Computed values

We ran MACE-MPA-0 (machine-learned potential) on SnHfO4 (tin hafnium oxide) in I41/a, No. 88 and found that its mean atomic volume is 12 A^3/atom.